AlPO₄ (aluminum phosphate) (space group I4̄, #82), point defect Al_{P}⁰, under -1% of biaxial strain in the (001) plane, 30-atom cell, from the pure elements; LDA (remark: doubtful: it includes the strain energy of another functional's geometry); energy of formation: 4.6 eV
Ba₃TiMoO₈ (space group R3m, #160), point defect V_{Ba}⁰ (6-fold site), 26-atom cell, from the pure elements; PBE (remark: doubtful: it includes the strain energy of another functional's geometry); energy of formation: 9.5 eV
YSc₂InN₄ (space group I4̄m2, #119), point defect Y_{Sc}⁰ (site 1 of 2), 32-atom cell, from the pure elements; PET-OMat-S (machine-learned potential); energy of formation: 0.4 eV
tetragonal cesium bifluoride, point defect V_{Cs}⁰, 32-atom cell, from the pure elements; PBE; energy of formation: 6.4 eV
TiMoS₃Se (space group P3m1, #156), point defect V_{Ti}⁰, 24-atom cell, from the pure elements; r2SCAN (remark: doubtful: it includes the strain energy of another functional's geometry); energy of formation: 5.5 eV
Ga₂AlPAs₂ (space group P3m1, #156), point defect Al_{As}⁰ (next to 3 Al and 1 Ga), 24-atom cell, from the pure elements; PBE (remark: doubtful); energy of formation: 2.9 eV
GeBi₄Te₇ (space group P3̄m1, #164), point defect Te_{Bi}⁰ (site 1 of 2), 36-atom cell, from the pure elements; LDA; energy of formation: 1.1 eV
α-NaFeO2-type NaInO2 (space group R-3m), neutral Na vacancy, under +2.4% of biaxial strain in the (0001) plane (on the ordered crystal's own axes), 28-atom cell, from the pure elements; PBE; energy of formation: 4.0 eV
eta2-AlCu, point defect V_{Cu}⁰ (site 3 of 3), 30-atom cell, Cu-rich; PET-MAD-S 1.6 (machine-learned potential); energy of formation: 1.0 eV
Ga₄AlAs₄Sb (space group P1, #1), point defect Sb_{Ga}⁰ (site 1 of 4), 30-atom cell, from the pure elements; PBEsol (remark: doubtful); energy of formation: 2.1 eV
ordered CdSe₀.₅S₀.₅ (space group P4̄m2, #115), point defect S_{Se}⁰ (site 1 of 2), 24-atom cell, from the pure elements; LDA (remark: doubtful: it includes the strain energy of another functional's geometry); energy of formation: -0.2 eV
In₅BN₆ (space group Cm, #8), point defect Nᵢ⁰, 36-atom cell, from the pure elements; r2SCAN+D4; energy of formation: 2.1 eV
ZrNbCN (space group R3m), neutral C-on-N antisite, 28-atom cell, from the pure elements; PBEsol; energy of formation: 1.6 eV
VMoN2 (space group P-3m1), neutral Mo-on-V antisite, 36-atom cell, from the pure elements; PET-OMAD-S (machine-learned potential); energy of formation: 1.5 eV
AlCl₃ (aluminum chloride) (space group C2/m, #12), point defect V_{Cl}⁰ (site 1 of 2), under -1.5% of biaxial strain in the (001) plane, 32-atom cell, Al-rich; PBEsol+D3(BJ) (remark: doubtful: it includes the strain energy of another functional's geometry); energy of formation: 2.0 eV
KNi2Se2 (space group I4/mmm), neutral K vacancy, 25-atom cell, from the pure elements; r2SCAN; energy of formation: 1.9 eV